Co substituting for Si at the Σ11 (113)[1-10] symmetric tilt grain boundary in fluorite CoSi2, one antisite atom per 0.94 nm²
functional: RPBE
remark: not checked against measurements
segregation energy from a substitutional site in bulk CoSi2 (negative if bound) (most stable site): -1.02 eV